{"compound": "La_Hf–V_O pair at the 180° domain wall lying in the (100) plane of the polar o-phase (Pca2₁) of HfO2", "system": "tetragonal-reversed, polar-in-register wall, charge +1, positions (0, 0, 0) and (-0.25, -0.25, 0.25) of the non-polar parent unit cell, 3-fold coordinated O, one defect every 51 Å² of wall", "method": "r2SCAN on r2SCAN+rVV10 geometries", "remark": "not checked against measurements; the wall slides freely from some places; the wall is held partway through a step, so it depends on the defects' spacing; uncorrected for its images' field, which can attract the wall", "defect–domain-wall binding energy (positive = attractive) [eV]": 1.119}